DFT-PBEsol predicts that TiPd2Mg (P4/mmm) has a crystal density of 7.552 g cm⁻³, a mean nearest-neighbor separation of 2.699 Å, an a of 3.101 Å, a cell length c of 6.516 Å and an avg. NN distance at the Mg site (10 neighbors) of 2.862 Å.
DFT-PBE predicts that HfSiC2 (R3m) has a crystal density of 7.198 g cm⁻³, a mean nearest-neighbor separation of 1.976 Å, an a of 3.312 Å, a cell length c of 16.80 Å and an avg. NN distance at the Hf site (4 neighbors) of 2.139 Å.
DFT-PBEsol gives Na2MgGeO4 (Pmm2) a crystal density of 4.126 g cm⁻³, a mean nearest-neighbor separation of 2.023 Å, an a of 2.920 Å, a unit-cell parameter b of 4.220 Å, a cell length c of 6.758 Å and an avg. NN distance at the Mg site (6 neighbors) of 2.095 Å.
DFT-PBEsol gives wurtzite AlSb (P63mc) a crystal density of 4.211 g cm⁻³, a mean nearest-neighbor separation of 2.668 Å, an a of 4.349 Å, a cell length c of 7.160 Å and an avg. NN distance at the Sb site (4 neighbors) of 2.671 Å. When AlSb (cubic, F-43m) is measured, the density is 4.26 g/cm³ (298 K).
DFT-PBE predicts that TiScSO6 (P312) has a crystal density of 3.884 g cm⁻³, a mean nearest-neighbor separation of 1.835 Å, an a of 4.910 Å, a cell length c of 4.524 Å and an avg. NN distance at the Sc site (6 neighbors) of 2.171 Å.
DFT-PBE predicts that KO (P-62m) has a crystal density of 2.417 g cm⁻³, a mean nearest-neighbor separation of 2.109 Å, an a of 7.143 Å, a cell length c of 5.141 Å and an avg. NN distance at the K site (6 neighbors) of 2.763 Å. Experimentally, KO (Cmce) has a density of 2.4 g/cm³.
DFT-PBEsol predicts that Al5GaAs6 (Cm) has a crystal density of 3.954 g cm⁻³, a mean nearest-neighbor separation of 2.458 Å, an a of 17.47 Å, a unit-cell parameter b of 4.019 Å, a cell length c of 8.039 Å and an interaxial angle β in the conventional cell of 103.3 deg.
DFT-PBEsol predicts that LuGe2TaO6 (Fm-3m) has a crystal density of 7.376 g cm⁻³, a mean nearest-neighbor separation of 2.158 Å, an a of 8.132 Å and an avg. NN distance at the Lu site (6 neighbors) of 2.106 Å.